DFT results

monoclinic Ta₃TiC₃Si (Cm, No. 8), neutral H in an interstitial position, 24-atom supercell | hybrid DFT (HSE06) | density of states within about 0.4 eV of the Fermi energy 0.251 states/eV per atom
Pd₆Sn₂Si, thin film exposing the (101̄0) face, thickness: approx. 12 Å, indexing: ordered cell, substitution: Ni for outermost Pd | DFT (PBEsol) | electron work function 4.65 eV
orthorhombic SnSiGe₂ (Pmc2₁, No. 26), neutral Ge-on-Si antisite defect, 32-atom supercell | HSEsol | calculated widest DOS gap near the Fermi level E_F 0.351 eV | calculated E_LUMO − E_HOMO 0.351 eV
triclinic Sr₃Zn₃Ga (P1̄, No. 2), Al at the Zn position (next to 2 Zn), 1-in-12 replacement | DFT (PBEsol) | substitution energy 0.07 eV
hexagonal Zr₄C₂TeSe (P6̄m2, No. 187), Sn at the Zr position (site 1 of 2), 1-in-16 replacement | r²SCAN+SOC (remark: doubtful: it includes the strain energy of another functional's geometry) | substitution energy 5.41 eV
B2 CoAl (Pm-3m), Pb substituting for Al, 1 in 16 | DFT (PBEsol) | density of states within about 0.4 eV of the Fermi energy 0.588 states/eV per atom
hexagonal CaPt₃B (P6̄m2, No. 187), neutral missing Pt atom, vs. pure elements, 30 atoms/cell | hybrid DFT (HSE06) (remark: doubtful: it includes the strain energy of another functional's geometry) | formation energy 2.53 eV
BaMnWO6 (P312), (11-20) surface, 7.6 Å film | hybrid DFT (HSE06) | electron affinity (EA) 4.42 eV
monoclinic HfVSi₂O₇ (C2, No. 5) | DFT (r2SCAN) | maximum spin magnetic moment on a single atom 2.403 μB
WNi3Pt3Cu5 (Cm) | DFT (PBEsol) | calculated energy gap 0.00 eV
orthorhombic SrAu₂SiSe₄ (I222, No. 23) | DFT (PBEsol) | calculated energy gap 0.49 eV
rhombohedral Co₃GaIn₃ (R3̄m, No. 166) | PBEsol+DMFT | maximum PM-phase persistent d-shell moment 0.329 μB | largest instantaneous d-shell magnetic moment 1.395 μB | quasiparticle mass renormalization 1.718
monoclinic PbCdBr₂I₂ (C2/m, No. 12) | r²SCAN+D3(BJ) | a-axis lattice constant 15.19 Å | cell parameter along the b axis 4.300 Å | unit-cell parameter c 7.572 Å | density 5.621 g/cm³ | average nearest-neighbor distance ⟨d_NN⟩ 2.922 Å | conventional unit cell angle β 118.8 deg
CaMg4Rh (Pmma), Cd substituting for Mg (6-fold site), 1 in 16 | r²SCAN-L (remark: doubtful: it includes the strain energy of another functional's geometry) | substitution energy 0.00 eV
AgSbS2 (Pnma) | PET-OMAD-S (machine-learned potential) (remark: without LO-TO splitting) | ω_max(Γ) 330 1/cm
cubic Rb₂ReI₆ (Fm3̄m, No. 225) | HSE12 (remark: not the ground state) | calculated energy gap 2.42 eV
trigonal Al₄P₂AsSb (P3m1, No. 156), (112̄0) surface plane, 8.0 Å thick film | r²SCAN+rVV10 | calculated smallest direct gap 1.553 eV
rhombohedral Hf₂ZrCr₂N₅ (R3̄m, No. 166), neutral Hf-on-Zr antisite defect, 40-atom supercell | DFT (r2SCAN) | density of states within about 0.4 eV of the Fermi energy 0.280 states/eV per atom | spin polarization near the Fermi level 3.72 % | net spin magnetic moment per cell 21.9 μB | maximum spin magnetic moment on a single atom 2.584 μB
monoclinic Ag₂GeTe₃ (Cc, No. 9), (010) surface plane, 6.7 Å thick film | SevenNet-0 (machine-learned potential) | γ_surf 0.21 J/m^2
hexagonal Ti₆Ga₂As (P6̄2m, No. 189), Li at the Ga position, with 25% lithium | WC | density of states within about 0.4 eV of the Fermi energy 1.069 states/eV per atom
rhombohedral Mn₃Ga₄ (R3̄m, No. 166), (0001) surface plane, 6.5 Å thick film | DFT (PBEsol) | density of states within about 0.2 eV of the Fermi energy 0.706 states/eV per atom | spin polarization near the Fermi level -59.65 % | maximum spin magnetic moment on a single atom 2.775 μB
Ti6N2O (P-31m) | HISS | density of states within about 0.2 eV of the Fermi energy 0.347 states/eV per atom
cubic RhPtCuAl (F4̄3m, No. 216), Ag at the Cu position, 1-in-8 replacement | DFT (PBEsol) | density of states within about 0.4 eV of the Fermi energy 0.435 states/eV per atom
hexagonal Zr₃CN₂ (P6̄m2, No. 187) | DFT (r2SCAN) | a-axis lattice constant 3.220 Å | unit-cell parameter c 16.59 Å
RhNiCu4 (P4/mmm), (110) surface, 3.6 Å film | PBEsol+DMFT | calculated energy gap 0.00 eV
trigonal Pt₂Au (P3̄m1, No. 164), (0001) surface plane, 13.9 Å thick film | DFT (r2SCAN) | average nearest-neighbor distance ⟨d_NN⟩ 2.802 Å | slab thickness between the outermost nuclei 11.77 Å | shortest nearest-neighbor distance 2.799 Å
cubic ScVFe₄ (F4̄3m, No. 216), Lu at the Sc position, 1-in-4 replacement | PBEsol+DMFT | maximum PM-phase persistent d-shell moment 1.103 μB | largest instantaneous d-shell magnetic moment 2.237 μB
rhombohedral TiTa₂NbMo₄ (R3̄m, No. 166) | DFT (PBEsol) | density of states within about 0.2 eV of the Fermi energy 0.923 states/eV per atom | polycrystalline shear modulus in the Voigt-Reuss-Hill approximation 62.08 GPa | VRH Young's modulus 170.7 GPa | elastic constant C11 304.3 GPa | elastic constant C12 182.7 GPa | elastic constant C13 193.1 GPa
monoclinic NbWMo₂C₂ (P2₁, No. 4) | DFT (r2SCAN) | a-axis lattice constant 5.244 Å | cell parameter along the b axis 4.785 Å | unit-cell parameter c 6.106 Å
monoclinic Cs₂AsP₂ (C2/m, No. 12) | DFT (PBEsol) | volume 36.1 Å³ per atom
triclinic Ti₅Hf₂C₂N₅ (P1̄, No. 2), neutral missing N atom (next to 3 Hf and 3 Ti), 28-atom supercell | HISS+SOC | density of states within about 0.4 eV of the Fermi energy 0.259 states/eV per atom
trigonal CaAu₂AgAl₂ (P3̄m1, No. 164), (112̄0) surface plane, 11.1 Å thick film | DFT (r2SCAN) | average nearest-neighbor distance ⟨d_NN⟩ 2.688 Å | slab thickness between the outermost nuclei 8.916 Å | shortest nearest-neighbor distance 2.535 Å